Task: estimate the ωB97M-V with measured sublimation enthalpies result for the reaction Ir(C2H4)2(acac)(g) + 1/6 Zn(C2H5)2(g) → Ir(s) + 1/6 Zn(g) + 2 C2H4(g) + 11/6 C2H2(g) + 2 CO(g) + 5/2 H2(g) (acac: acetylacetonate) (remark: this method missed its lab check).
Answer: reaction enthalpy at 298 K 6.01 eV

Task: estimate the rev-vdW-DF2//r2SCAN+rVV10 result for a neutral Al atom on Ge's site in H-terminated Ge(110) (A = 1.36 nm² per surface cell) (remark: r2SCAN+rVV10 missed its lab check).
Answer: segregation energy from the sixth atomic layer to the top atomic layer (negative if favourable) 0.08 eV, segregation energy from the sixth atomic layer to the second atomic layer (negative if favourable) 0.06 eV, segregation energy from the sixth atomic layer to the third atomic layer (negative if favourable) 0.03 eV, segregation energy from the sixth atomic layer to the fourth atomic layer (negative if favourable) 0.00 eV and segregation energy from the sixth atomic layer to the top atomic layer, with that site's H gone to the gas as ½ H2 (negative if favourable) 0.27 eV

Task: estimate the DFT-LDA result for polar orthorhombic (Pca21) HfO2 ((101) film at -1% biaxial strain, single domain, axis 1 the long one and 3 along the polarization as counted from fluorite) (remark: not checked against measurements).
Answer: elastic constant C44 100 GPa, elastic constant C55 108 GPa and elastic constant C66 151 GPa

Task: estimate the DFT (PBEsol) result for the (110) surface of NiSi2 (fluorite structure, unreconstructed, terrace ending in a whole Si-Ni-Si layer, vicinal to (111), second lowest-energy edge termination in PBEsol at midway chemical potentials, whose least coordinated atom is Ni with 4 neighbours, with 1 fewer Si atom per period than the crystal and its terraces would have) (remark: not checked against measurements).
Answer: surface energy (chemical potentials midway between the pure elements' limits) 2.05 J/m²

Task: estimate the DFT (PBEsol) result for hexagonal tantalum(III) nitride in P-6m2 (WC-type, [2-1-10] tension under a constant hydrostatic pressure of 8 GPa, other stress components relaxed, stress and strain relative to the hydrostatic state).
Answer: true tensile stress (at 26.2% tensile strain) 66.0 GPa and true tensile stress (at 27.5% tensile strain) 60.5 GPa

Q: What does r2SCAN+rVV10 give for the reaction Hf(NMe2)4 → C8H23HfN4* + H* (by C-H scission; Hf(NMe2)4 = tetrakis(dimethylamido)hafnium) at a full inhibitor layer of 2,2,6,6-tetramethyl-3,5-heptanedione (enol) (bound by Hthd → C11H19O2* + ½ H2; 1.3 per nm²), less one molecule per cell, on clean Cu(111) (A = 1.48 nm² per cell)?
A: The Bader charge of the reacting Cu atom at the transition state is 0.12 e, the Bader charge of the reacting C atom at the transition state is 0.53 e and the Bader charge of the reacting H atom at the transition state is -0.23 e.

Task: estimate the HSE06 on r2SCAN+rVV10 geometries result for antipolar orthorhombic (Pbca) ZrO2 with Si on 6.25% of the cation sites (clamped to the polar phase's (111) plane at +2% biaxial strain, in its own lowest orientation, one quasi-random Zr30Si2O64 cell) (remark: not checked against measurements).
Answer: energy relative to the monoclinic film 55.9 meV per formula unit

Task: estimate the scalar-relativistic r2SCAN result for a free pair of neutral rhenium and gold atoms (energetically lowest electronic state obtained).
Answer: energy of the next electron configuration found above the lowest (2 Å apart) 0.29 eV, energy of the next electron configuration found above the lowest (2.2 Å apart) 0.56 eV and energy of the next electron configuration found above the lowest (2.4 Å apart) 0.70 eV

Q: What does RPBE ΔSCF on r2SCAN+rVV10 geometries give for a surface Ni atom (bonded to 6 Al and 4 Ni, and to C of the adsorbate; level with the adsorbate-free surface's top heavy atom) beside reacted Ni(CO)4 (split into C3NiO3 (on Al and Ni) and CO (on Ni)) on bare NiAl(110) surface (surface coverage 1.08 nm⁻²) (remark: its lab check passed, but had no case like this; other products may be lower)?
A: The core-level Ni 2p3/2 binding energy (from the Fermi level, calibrated to one measured line) is 853.72 eV and the core-level Ni 2p3/2 binding-energy shift (relative to the substrate's own line) is 0.84 eV.

Task: estimate the RPBE//rev-vdW-DF2 result for an adlayer of atomic Si on Si-terminated PtSi(011) (axes b < a < c) (in-plane cell area 1.58 nm²) (remark: not checked against measurements).
Answer: mean formation energy per adsorbate (0.6 per nm², against SiH4(g) and H2(g)) 0.24 eV, mean formation energy per adsorbate (10.1 per nm², against SiH4(g) and H2(g)) 0.10 eV, mean formation energy per adsorbate (12.7 per nm², against SiH4(g) and H2(g)) 0.14 eV and mean formation energy per adsorbate (15.8 per nm², against SiH4(g) and H2(g)) 0.17 eV

Q: What does r2SCAN + SOC + Boltzmann transport give for tetragonal B₂Mo₃ in P4/mbm (remark: the same calculation in r2SCAN missed its lab check)?
A: The phonon-limited resistivity at 373 K (along a) is 25.5 μΩ cm, the phonon-limited resistivity at 373 K (along c) is 37.4 μΩ cm and the phonon-limited resistivity at 373 K (averaged over directions) is 28.6 μΩ cm.

Task: estimate the PBE0-D3(BJ)//ωB97X-D3(BJ) result for the gas-phase electron-impact dissociative ionization e + BH₃(CO) → BH₂(CO)⁺ + H + 2e (remark: not checked against measurements).
Answer: thermochemical threshold energy at 0 K 12.03 eV

Q: What does r2SCAN meta-GGA give for an O atom (bonded to 2 In, 1 Ga and 1 Zn; 2.87 Å from the defect) at an O vacancy holding one H (charge +1; as H on metal; the missing O was bonded to 3 In and 1 Ga; nearest metals In at 2.2 Å, Ga at 2.3 Å, In at 2.3 Å, In at 2.7 Å and Ga at 3.6 Å) in InGaZnO₄ (amorphous) (remark: not checked against measurements; a learned potential made the glass; without the cell's charged background, about 0.2 eV higher per unit of positive charge; with the core hole its sign may differ)?
A: The initial-state O 1s binding-energy shift (relative to its element's mean in the defect-free film) is 0.24 eV and the initial-state O 1s binding-energy shift (relative to the same atom without the defect) is -0.06 eV.

Task: estimate the scalar-relativistic r2SCAN result for an isolated pair of neutral Ga and Te atoms (lowest electronic state found).
Answer: energy of the next electron configuration found above the lowest (0.45 Å apart) 0.21 eV, energy of the next electron configuration found above the lowest (0.5 Å apart) 0.48 eV, energy of the next electron configuration found above the lowest (0.6 Å apart) 0.46 eV and energy of the next electron configuration found above the lowest (0.7 Å apart) 0.72 eV

Task: estimate the LC-ωPBE-D3(BJ)/SMD//B3LYP-D4 result for the reaction SiH₂(OH)-Si(OH)₃ + HF₂⁻ (Si-Si cleavage, aqueous, Si cluster model) (3 additional explicit water molecules, 1 M etchant, associative pathway, not the lowest path found) (remark: this method missed its lab check).
Answer: Gibbs energy barrier at 25 °C (largest rise from the reactants or any minimum reached first) 101.5 kJ/mol

Q: What does RPBE on rescaled rev-vdW-DF2 geometries give for a single As-for-Pt substitution in the uppermost atomic plane of Pt(111) (remark: the same calculation in rev-vdW-DF2 missed its lab check on pure metals)?
A: The substitution energy (As taken from gaseous AsH3 minus 3/2 H2, Pt returned to solid Pt) is -1.14 eV and the segregation energy (from the like site 4.6 Å deep, negative if this site is favored) is -0.69 eV.